Task: estimate the the study of adsorption in the RPA (on RPBE's orbitals and structures) result for the (0001) surface of Ta2AlC MAX phase (sites: 2).
Answer: RPA energy of atop CO relative to its most stable non-atop site 0.67 eV

Q: What does r2SCAN meta-GGA give for a neutral missing Pd atom in Ti-Pd-Pt compound Ti2Pd5Pt5 in C2/m, No. 12 (Pd-rich conditions)?
A: The defect formation energy is 1.2 eV.